First-principles data

wurtzite GaN in P63mc, vacancy of Ga next to a vacancy of N, charge -1, spin 1/2, about C1 symmetry, nucleus: Ga with 4 N at 1.92 to 1.96 Å, 1.92 Å from the atom with the most spin, the lower in isotropic coupling's size of 2 such by HSE06 hybrid DFT -> quadrupole coupling eQVzz/h of ⁶⁹Ga 14.0 MHz, field-gradient asymmetry η 0.23, net spin on the atom (in its Voronoi cell) -0.005 electrons, net s spin on the atom (in its PAW sphere) -0.006 electrons, net p spin on the atom (in its PAW sphere) -0.012 electrons, net d spin on the atom (in its PAW sphere) 0.009 electrons
monoclinic InGaZnO₄ in P2/m, Ga self-interstitial (Gaᵢ), Ga and Zn ordered in rows, charge +2, spin 1/2, about Cs symmetry, nucleus: Ga with 5 O at 1.86 to 2.03 Å, 4.85 Å from the atom with the most spin by PBEsol on HSE06 geometries (remark: this charge is never the stable one) -> quadrupole coupling eQVzz/h of ⁶⁹Ga -19.1 MHz, net spin on the atom (in its Voronoi cell) 0.006 electrons
beta-Ga2O3 in C2/m, vacancy of Ga, charge -2, spin 1/2, on the Ga site with 4 O at a mean 1.84 Å, about Cs symmetry, nucleus: Ga with 6 O at 1.92 to 2.05 Å, part of the defect, 3.64 Å from the atom with the most spin by HSE06 hybrid DFT (remark: the state is in doubt) -> quadrupole coupling eQVzz/h of ⁶⁹Ga 15.7 MHz, field-gradient asymmetry η 0.68, net spin on the atom (in its Voronoi cell) 0.000 electrons